DFT results

Crystal, Space group, Theory, Atomisation energy per atom calculated with diffusion QMC [eV atom⁻¹]
Ba8As5H, "I-4, #82", diffusion Monte Carlo on cohesion (with LDA's fixed nodes), 3.47